Computed values

We ran r2SCAN on tetragonal AuBSe$_2$ (No. 122) (remark: without LO-TO splitting) and found that its highest optical phonon frequency at Γ is 556 1/cm.
When Sn3SeTe2 (P-3m1) (+1% uniaxial strain along [0001]) is calculated with r2SCAN (remark: without LO-TO splitting), the highest optical phonon frequency at Γ is 140 1/cm.